Relaxed structures from a DFT study of Si on P's site at the P core of the 30° Shockley partial in GaP (F-43m)

They can include metastable forms and reference structures, such as a clean host or a free molecule. Learned potentials proposed many of the starting structures, and made any amorphous part.

The defect in the dipole's cell (Ga288P287Si, charge +1), relaxed in r2SCAN:
576
Lattice="20.6184 -18.908 0.9328 19.5518 18.908 -0.8187 0 0 15.4207" pbc="T T T"
P 12.014 9.039 -0.341
Ga 27.618 9.837 -0.274
P 16.532 5.895 -0.173
Ga 25.43 6.684 -0.187
P 18.737 9.034 -0.157
P 25.408 9.034 -0.197
Ga 14.257 9.817 -0.227
P 14.283 12.188 -0.208
P 21.067 2.742 -0.057
Ga 16.59 3.536 -0.105
Ga 23.275 3.535 -0.078
P 23.219 5.89 -0.137
Ga 18.76 6.674 -0.139
Ga 20.964 9.818 -0.15
P 20.968 12.177 -0.121
Ga 16.526 12.966 -0.135
Ga 23.19 12.965 -0.147
P 16.586 15.331 -0.058
P 23.219 15.322 -0.078
Ga 18.833 16.132 -0.029
P 12.469 -0.433 0.132
P 18.971 -0.4 0.073
Ga 14.618 0.386 0.067
Ga 21.18 0.385 0.06
Ga 25.825 -2.758 0.25
Ga 12.474 -2.794 0.278
P 28.165 -6.68 0.397
P 10.337 -3.752 0.45
P 30.421 -3.465 0.407
Ga 10.32 -6.05 0.457
Ga 30.404 -5.863 0.49
P 8.071 -6.738 0.569
Ga 5.879 -2.777 0.672
Ga 32.691 -2.742 0.802
P 5.899 -0.403 0.82
Ga 3.759 0.415 0.931
P 39.621 -0.406 1.045
Ga 37.424 0.403 1.094
P 32.898 -0.377 1.167
P 4.056 2.769 1.153
Ga 6.328 3.545 1.219
P 6.381 5.908 1.325
Ga 33.193 3.634 1.424
P 33.207 5.969 1.468
Ga 8.64 6.65 1.499
P 10.979 2.684 1.617
P 30.973 2.915 1.626
Ga 28.751 6.74 1.618
P 28.744 9.078 1.634
Ga 10.892 9.843 1.562
P 9.202 -0.602 1.653
Ga 13.202 3.517 1.729
P 13.159 5.884 1.659
P 26.555 5.91 1.733
Ga 15.394 6.671 1.738
P 15.382 9.037 1.714
Ga 24.297 9.819 1.739
P 17.724 2.746 1.846
Ga 26.592 3.558 1.794
P 19.882 5.889 1.797
Ga 22.102 6.675 1.79
P 22.078 9.032 1.775
Ga 17.618 9.817 1.767
P 17.634 12.181 1.795
P 24.295 12.172 1.764
Ga 19.866 12.968 1.815
P 24.399 2.748 1.854
Ga 19.942 3.531 1.859
P 19.916 15.33 1.891
Ga 22.148 16.13 1.874
P 15.663 -0.401 2.044
P 22.326 -0.405 1.991
P 28.922 -0.397 1.973
Ga 11.29 0.352 1.999
Ga 17.866 0.391 2.004
Ga 24.528 0.392 1.966
Ga 30.975 0.639 2.015
P 18.01 -16.14 2.105
Ga 20.241 -15.342 2.079
P 20.235 -3.544 2.114
Ga 15.773 -2.758 2.138
Ga 22.455 -2.763 2.122
P 20.298 -12.982 2.159
Ga 15.876 -12.168 2.213
Ga 22.534 -12.199 2.173
P 15.871 -9.818 2.241
P 22.551 -9.835 2.204
Ga 24.788 -9.058 2.25
Ga 18.094 -9.038 2.201
P 18.069 -6.682 2.188
P 24.779 -6.691 2.227
Ga 20.291 -5.902 2.176
P 13.569 -3.559 2.219
P 26.977 -3.54 2.216
Ga 13.611 -5.913 2.263
Ga 27.015 -5.91 2.299
Ga 9.198 -2.872 2.308
Ga 29.213 -2.746 2.272
P 29.277 -9.873 2.396
Ga 11.421 -9.07 2.371
P 11.408 -6.731 2.401
P 31.531 -6.679 2.449
Ga 6.959 -5.951 2.508
Ga 33.783 -5.929 2.643
P 6.978 -3.605 2.556
Ga 7.232 0.373 2.635
P 33.836 -3.558 2.716
Ga 36.103 -2.785 2.81
P 2.714 -0.409 2.858
Ga 0.524 0.403 2.906
P 36.321 -0.419 3.007
Ga 34.151 0.401 3.071
P 7.492 2.705 3.134
P 34.259 2.772 3.307
Ga 32.102 6.733 3.419
Ga 9.773 3.431 3.467
P 9.772 5.827 3.459
P 29.862 6.021 3.542
P 12.013 9.034 3.515
Ga 29.855 3.706 3.555
Ga 12.009 6.65 3.561
Ga 14.254 9.816 3.63
Ga 27.63 9.842 3.579
P 14.348 2.736 3.702
P 27.712 2.772 3.717
P 16.525 5.887 3.682
P 23.226 5.894 3.717
Ga 18.755 6.671 3.716
Ga 25.438 6.692 3.666
P 18.738 9.033 3.697
P 25.415 9.044 3.657
Ga 20.965 9.82 3.705
P 14.276 12.189 3.651
P 20.978 12.182 3.733
Ga 16.52 12.964 3.725
Ga 23.205 12.973 3.707
P 21.074 2.744 3.797
Ga 16.581 3.525 3.752
Ga 23.281 3.538 3.776
P 16.573 15.329 3.806
P 23.255 15.335 3.774
Ga 18.816 16.127 3.83
P 19.013 -0.402 3.924
P 25.613 -0.409 3.929
Ga 14.479 0.385 3.939
Ga 21.215 0.389 3.911
Ga 27.787 0.407 3.88
P 21.329 -16.139 4.002
Ga 23.575 -15.344 4.016
Ga 19.115 -2.759 4.034
P 12.245 -0.421 4.043
Ga 16.924 -15.334 4.051
P 16.967 -12.975 4.125
P 23.64 -12.982 4.105
Ga 19.194 -12.189 4.095
P 19.202 -9.829 4.126
Ga 21.432 -9.048 4.127
P 21.413 -6.688 4.112
Ga 16.955 -5.903 4.118
Ga 23.643 -5.912 4.14
P 23.59 -3.551 4.072
P 16.904 -3.548 4.06
Ga 12.44 -2.772 4.138
Ga 25.815 -2.765 4.109
Ga 25.884 -12.203 4.173
P 25.912 -9.835 4.193
Ga 14.763 -9.043 4.181
P 14.741 -6.694 4.173
P 12.55 -9.842 4.265
Ga 28.157 -9.062 4.297
P 28.166 -6.679 4.252
Ga 10.265 -5.899 4.315
Ga 30.407 -5.868 4.344
P 10.224 -3.519 4.326
P 30.432 -3.471 4.261
P 8.062 -6.718 4.424
Ga 5.939 -2.788 4.528
Ga 32.713 -2.767 4.641
P 6.173 -0.42 4.633
Ga 3.933 0.392 4.747
P 39.568 -0.41 4.919
Ga 30.963 0.636 4.949
P 33.012 -0.412 4.983
Ga 37.38 0.405 4.976
P 4.087 2.757 4.997
Ga 6.35 3.524 5.056
P 6.392 5.893 5.165
Ga 33.204 3.629 5.257
P 33.212 5.965 5.324
Ga 8.643 6.648 5.348
P 30.989 2.899 5.43
Ga 10.892 9.843 5.417
P 10.94 2.665 5.501
P 13.147 5.868 5.519
Ga 28.749 6.745 5.493
P 28.744 9.082 5.495
Ga 13.189 3.495 5.597
Ga 26.589 3.561 5.636
P 26.553 5.914 5.59
Ga 15.388 6.661 5.594
Ga 22.102 6.674 5.642
P 15.38 9.028 5.567
P 22.076 9.03 5.629
Ga 17.617 9.812 5.621
Ga 24.295 9.814 5.594
P 17.636 12.176 5.648
P 24.289 12.166 5.625
P 17.728 2.746 5.697
P 24.397 2.748 5.712
Ga 19.945 3.531 5.711
P 19.883 5.889 5.65
Ga 19.869 12.967 5.667
P 19.921 15.329 5.737
Ga 22.153 16.134 5.718
P 15.679 -0.407 5.839
P 29.027 -0.367 5.788
Ga 17.879 0.39 5.823
Ga 24.514 0.393 5.846
Ga 20.233 -15.339 5.939
P 22.317 -0.406 5.864
P 18 -16.138 5.966
P 20.294 -12.979 6.016
Ga 22.528 -12.192 6.03
P 18.069 -6.683 6.049
Ga 20.292 -5.903 6.035
P 13.579 -3.568 6.045
P 20.235 -3.545 5.976
Ga 15.781 -2.764 5.977
Ga 22.454 -2.763 5.981
Ga 11.18 0.355 6.042
Ga 15.879 -12.169 6.068
P 15.873 -9.819 6.1
P 22.55 -9.83 6.059
Ga 24.788 -9.052 6.108
Ga 18.095 -9.039 6.059
P 24.783 -6.685 6.083
Ga 13.619 -5.922 6.102
P 26.99 -3.529 6.068
Ga 29.227 -2.721 6.115
P 29.278 -9.874 6.249
Ga 11.421 -9.072 6.191
P 11.411 -6.731 6.189
Ga 27.02 -5.902 6.153
P 31.528 -6.679 6.307
Ga 6.953 -5.968 6.377
Ga 9.162 -2.891 6.372
Ga 33.778 -5.923 6.504
P 6.95 -3.624 6.452
P 33.823 -3.548 6.587
P 2.752 -0.402 6.646
Ga 36.088 -2.774 6.673
Ga 0.553 0.403 6.714
Ga 7.079 0.4 6.682
P 36.246 -0.403 6.886
Ga 34.056 0.446 6.976
P 7.46 2.731 7.012
P 9.156 -0.601 7.066
P 34.238 2.796 7.172
Ga 9.758 3.451 7.347
P 9.764 5.839 7.317
Ga 32.096 6.739 7.271
Ga 29.871 3.616 7.396
P 29.877 5.961 7.391
Ga 12.007 6.653 7.419
P 12.013 9.036 7.369
Ga 27.62 9.835 7.436
P 16.531 5.893 7.537
Ga 25.431 6.684 7.523
P 25.409 9.035 7.513
Ga 14.256 9.815 7.483
P 14.282 12.186 7.502
P 14.372 2.737 7.557
P 27.705 2.781 7.568
Ga 16.594 3.535 7.604
Ga 23.276 3.536 7.632
P 23.22 5.891 7.573
Ga 18.76 6.674 7.57
P 18.737 9.033 7.553
Ga 20.964 9.817 7.561
P 20.967 12.176 7.589
Ga 16.525 12.965 7.575
Ga 23.19 12.961 7.565
P 23.21 15.319 7.634
Ga 27.871 0.439 7.694
P 21.068 2.742 7.653
P 16.585 15.33 7.651
Ga 18.831 16.131 7.681
P 21.34 -16.14 7.848
P 18.975 -0.4 7.783
P 25.676 -0.399 7.771
Ga 14.627 0.391 7.77
Ga 21.184 0.386 7.77
Ga 16.916 -15.332 7.911
Ga 23.586 -15.347 7.862
P 16.889 -3.543 7.918
P 23.598 -3.544 7.926
Ga 19.103 -2.757 7.89
P 12.472 -0.445 7.854
P 16.965 -12.975 7.982
P 23.644 -12.985 7.951
Ga 19.192 -12.188 7.952
Ga 25.891 -12.218 8.02
P 19.204 -9.829 7.982
P 25.915 -9.845 8.044
Ga 14.754 -9.041 8.036
Ga 21.433 -9.047 7.984
P 14.728 -6.688 8.032
P 21.418 -6.686 7.968
Ga 16.946 -5.9 7.974
Ga 23.647 -5.906 7.995
Ga 12.495 -2.811 7.99
Ga 25.826 -2.758 7.96
P 12.532 -9.823 8.117
P 28.164 -6.68 8.107
P 30.421 -3.465 8.117
Ga 28.157 -9.064 8.151
Ga 10.319 -6.058 8.159
Ga 30.403 -5.863 8.2
P 10.347 -3.746 8.165
P 8.07 -6.736 8.281
Ga 5.867 -2.792 8.398
Ga 32.691 -2.742 8.513
P 5.904 -0.415 8.533
Ga 3.755 0.419 8.634
P 39.615 -0.406 8.751
Ga 37.419 0.403 8.802
P 32.897 -0.377 8.878
P 4.059 2.769 8.864
Ga 6.337 3.531 8.936
P 6.384 5.898 9.031
Ga 33.192 3.634 9.134
P 33.207 5.969 9.179
Ga 8.639 6.652 9.212
P 9.212 -0.609 9.334
P 10.984 2.69 9.335
P 30.973 2.915 9.337
Ga 28.752 6.739 9.328
P 28.745 9.077 9.343
Ga 10.892 9.843 9.272
Ga 13.211 3.521 9.447
P 13.16 5.886 9.371
P 26.555 5.91 9.443
Ga 15.396 6.672 9.45
P 15.383 9.037 9.424
Ga 26.593 3.557 9.504
P 19.883 5.889 9.507
Ga 22.102 6.675 9.5
P 22.077 9.032 9.485
Ga 17.618 9.817 9.477
Ga 24.297 9.818 9.45
P 17.633 12.181 9.505
P 24.294 12.171 9.476
Ga 19.865 12.968 9.526
P 17.726 2.746 9.556
P 24.399 2.748 9.565
Ga 19.944 3.531 9.569
P 19.913 15.329 9.601
Ga 22.143 16.129 9.589
P 15.661 -0.4 9.748
P 22.326 -0.405 9.702
P 28.922 -0.397 9.684
Ga 11.309 0.364 9.715
Ga 17.866 0.391 9.709
Ga 24.528 0.392 9.677
Ga 30.975 0.639 9.727
P 18.009 -16.14 9.815
Ga 20.24 -15.341 9.789
P 20.236 -3.544 9.826
Ga 15.778 -2.758 9.847
Ga 22.456 -2.762 9.833
P 20.297 -12.981 9.869
Ga 15.876 -12.168 9.924
Ga 22.532 -12.198 9.883
P 22.55 -9.834 9.914
Ga 18.094 -9.038 9.912
P 18.069 -6.683 9.9
P 24.778 -6.69 9.937
Ga 20.292 -5.902 9.887
P 13.575 -3.561 9.935
P 26.977 -3.54 9.926
P 15.872 -9.819 9.952
Ga 24.787 -9.056 9.959
Ga 13.614 -5.917 9.972
Ga 27.014 -5.91 10.009
Ga 9.197 -2.9 10.025
Ga 29.213 -2.746 9.983
P 29.277 -9.872 10.105
Ga 11.423 -9.073 10.075
P 11.411 -6.734 10.102
P 31.53 -6.679 10.159
Ga 6.959 -5.956 10.225
P 6.973 -3.608 10.275
Ga 33.783 -5.929 10.353
P 33.835 -3.558 10.426
Ga 7.201 0.381 10.353
Ga 36.103 -2.785 10.52
P 2.706 -0.41 10.557
Ga 0.518 0.404 10.608
P 36.32 -0.419 10.717
Ga 34.15 0.401 10.782
P 7.504 2.705 10.851
P 34.259 2.772 11.018
Ga 32.101 6.735 11.129
Ga 9.792 3.442 11.199
P 9.773 5.835 11.168
P 12.014 9.038 11.225
Ga 29.855 3.707 11.265
P 29.862 6.022 11.253
Ga 12.012 6.656 11.274
Ga 14.255 9.819 11.34
Ga 27.629 9.84 11.289
P 14.354 2.741 11.415
P 27.711 2.772 11.428
P 16.527 5.889 11.394
P 23.226 5.892 11.427
Ga 18.756 6.672 11.426
Ga 25.437 6.691 11.376
P 18.738 9.034 11.407
P 25.414 9.042 11.368
Ga 20.965 9.82 11.416
P 14.277 12.191 11.361
P 20.977 12.181 11.443
Ga 16.521 12.965 11.435
Ga 23.203 12.972 11.42
P 21.073 2.744 11.508
Ga 16.585 3.527 11.462
Ga 23.28 3.537 11.486
P 16.573 15.33 11.516
P 23.254 15.334 11.485
Ga 18.816 16.128 11.542
P 19.009 -0.402 11.633
P 25.613 -0.409 11.64
Ga 14.475 0.387 11.643
Ga 21.211 0.389 11.62
Ga 27.787 0.407 11.591
P 21.328 -16.138 11.71
Ga 23.574 -15.343 11.729
Ga 19.113 -2.758 11.744
Ga 16.924 -15.333 11.762
P 16.967 -12.975 11.836
P 23.64 -12.982 11.813
Ga 19.193 -12.188 11.806
P 19.202 -9.829 11.837
Ga 21.431 -9.048 11.838
P 21.412 -6.687 11.823
Ga 16.954 -5.902 11.828
P 23.589 -3.55 11.783
P 16.902 -3.546 11.772
Ga 12.432 -2.766 11.848
Ga 25.815 -2.765 11.82
P 12.248 -0.411 11.752
Ga 25.885 -12.204 11.88
P 25.913 -9.835 11.899
Ga 14.762 -9.042 11.891
P 14.739 -6.692 11.886
Ga 23.643 -5.912 11.851
P 12.548 -9.839 11.974
Ga 28.157 -9.061 12.008
P 28.167 -6.678 11.961
Ga 10.267 -5.908 12.016
P 10.228 -3.541 12.031
P 30.432 -3.471 11.971
P 8.063 -6.723 12.137
Ga 30.408 -5.867 12.054
Ga 5.938 -2.785 12.256
P 6.141 -0.416 12.339
Ga 32.714 -2.767 12.351
Ga 3.918 0.395 12.446
P 39.57 -0.41 12.628
P 33.013 -0.412 12.694
Ga 37.381 0.405 12.685
Ga 30.964 0.637 12.661
P 4.083 2.758 12.706
Ga 6.347 3.528 12.773
P 6.391 5.899 12.87
Ga 33.203 3.631 12.968
P 33.21 5.968 13.035
P 30.989 2.9 13.141
Ga 8.644 6.651 13.061
Ga 10.892 9.845 13.128
P 10.968 2.693 13.201
P 13.158 5.886 13.23
Ga 28.748 6.746 13.204
P 28.743 9.082 13.206
Ga 13.195 3.517 13.306
Ga 26.589 3.561 13.347
P 26.552 5.913 13.301
Ga 15.394 6.672 13.305
P 15.384 9.037 13.278
P 22.072 9.026 13.34
Ga 17.62 9.817 13.332
Ga 24.29 9.809 13.305
P 24.282 12.156 13.335
P 17.727 2.745 13.408
P 24.396 2.748 13.423
Ga 19.943 3.53 13.422
P 19.882 5.887 13.361
Ga 22.1 6.671 13.353
P 17.638 12.18 13.358
Ga 19.87 12.969 13.378
P 19.922 15.331 13.448
Ga 22.154 16.136 13.43
P 15.672 -0.404 13.549
P 29.027 -0.366 13.499
Ga 17.872 0.389 13.533
Ga 20.233 -15.339 13.649
P 22.314 -0.406 13.574
Ga 24.512 0.392 13.556
P 18 -16.138 13.676
P 20.294 -12.979 13.726
Ga 22.529 -12.192 13.741
Ga 20.29 -5.902 13.745
P 20.233 -3.544 13.687
Ga 15.772 -2.76 13.687
Ga 22.453 -2.763 13.692
Ga 11.124 0.359 13.726
Ga 15.878 -12.167 13.779
P 15.871 -9.818 13.812
P 22.551 -9.83 13.769
Ga 24.788 -9.053 13.817
Ga 18.094 -9.038 13.77
P 18.067 -6.682 13.76
P 24.783 -6.686 13.793
Ga 13.613 -5.915 13.812
P 13.57 -3.562 13.757
P 26.99 -3.53 13.779
Ga 29.227 -2.721 13.825
Ga 11.42 -9.068 13.902
P 11.407 -6.73 13.901
Ga 27.02 -5.902 13.864
P 29.279 -9.872 13.958
P 31.529 -6.677 14.017
Ga 6.943 -5.971 14.088
Ga 9.165 -2.858 14.065
Ga 33.779 -5.922 14.215
P 6.959 -3.642 14.159
P 33.824 -3.547 14.297
Ga 36.089 -2.773 14.384
P 2.752 -0.4 14.358
Ga 0.555 0.403 14.425
Ga 7.088 0.407 14.381
P 36.25 -0.403 14.597
Si 9.157 -0.584 14.727
Ga 34.059 0.446 14.686
P 7.44 2.75 14.724
P 34.239 2.797 14.882
Ga 9.747 3.445 15.039
P 9.765 5.838 15.027
Ga 32.094 6.743 14.982
Ga 29.871 3.617 15.107
P 29.877 5.963 15.102
Ga 12.005 6.656 15.128
P 14.372 2.737 15.266
P 27.705 2.781 15.278
Ga 27.871 0.439 15.404
P 25.675 -0.399 15.481
P 21.339 -16.14 15.558
Ga 16.917 -15.332 15.622
Ga 23.585 -15.348 15.573
P 16.884 -3.541 15.628
P 23.598 -3.545 15.636
Ga 19.099 -2.756 15.6
P 16.965 -12.975 15.693
P 23.645 -12.985 15.661
Ga 19.193 -12.189 15.662
Ga 25.892 -12.216 15.729
P 19.205 -9.829 15.692
Ga 14.751 -9.037 15.747
Ga 21.433 -9.047 15.694
P 14.723 -6.685 15.742
P 21.417 -6.686 15.678
Ga 16.942 -5.898 15.685
Ga 23.647 -5.908 15.705
P 12.529 -9.818 15.83
P 25.915 -9.843 15.754
Ga 28.158 -9.064 15.862
